compound; case; theory; remark; ionization energy [eV]
SnS2; sheet; HSEsol; -; 7.4
Sb2Te3; sheet; PBE; -; 5.0
InBiPF; 2D form; PBE; doubtful; 5.6
Hg₃Pb₂SiCl₁₈; 2D form; r2SCAN; -; 7.8
boron arsenide; 2D form; HSEsol; -; 5.2
Ge2SSe; sheet, +4.8% biaxial strain in its plane; HSE06@PBE; -; 5.5
HfZrSe4; sheet; HSE06; -; 5.9
MoSe2; sheet; HSEsol; -; 5.8
ordered Sn₀.₅Si₀.₂₅Ge₀.₂₅Se₂; 2D form; LDA; -; 5.8
CrI3; sheet; LDA; -; 5.9
SnMgO₂; 2D form; PBE+D3; doubtful; 3.7
germanium phosphide; 2D form, -2.4% in-plane biaxial strain; HSE06@PBE; -; 5.8
calcium chloride; 2D form, uniaxially strained in-plane by -1.5%, normal to a shortest lattice vector; r2SCAN+D3(BJ); -; 8.6
ZrTiSnS₆; 2D form; PBEsol; -; 6.3
ordered Bi₂Se₀.₅Te₂.₅; 2D form, uniaxially strained in-plane by +3.6%, normal to a shortest lattice vector; PBE; -; 5.4
molybdenum ditelluride; 2D form; rSCAN; -; 5.1